| compound | case | functional | remark | integrated IR absorption intensity per cell, polarised along the surface normal [km/mol] |
|---|---|---|---|---|
| amorphous SiO2 slab bearing 4.1 OH per square nanometer of surface | band of the O-H stretch of hydrogen-bonded OH bonded to Si (the lower in wavenumber of 2 such; one mode per cell) at the reacting site before the step O-H* + Hf(NEtMe)4 → O-Hf(NEtMe)3* + HNEtMe, cell area 1.5 nm² | rev-vdW-DF2 | not checked against measurements; one small patch, and a learned potential made the glass | 0.0 |
| 2×1-reconstructed (100) face of silicon with each row consisting of identically oriented NH2–Si–Si–H dimers | band of the antisymmetric N-H stretch of NH2 bonded to Si (2 modes per cell) at the reacting site after the step N-H* + HfCl4 → N-HfCl3* + HCl, cell area 1.2 nm² | rev-vdW-DF2 | not checked against measurements; the product may have lower forms | 2.9 |